In3Zn2(100) surface (space group #127), film thickness 3.6 Å by r2SCAN meta-GGA (remark: doubtful) → WF 3.99 eV
NiSeS, N_S in a sheet, dopant: N, 12.5% by HSE06 hybrid DFT (remark: doubtful: the run may have ended in a false, metastable or unconverged electronic or spin state) → WF 5.13 eV